First-principles data

crystal & symmetry & method & remark & mixing energy relative to CsPbBr$_3$ and CsPbCl$_3$ in the Pnma structure [meV atom⁻¹] \\
\hline
BrCl$_2$CsPb & Pmn2$_1$ & r²SCAN0 & doubtful: it includes the strain energy of another functional's geometry & 2.841 \\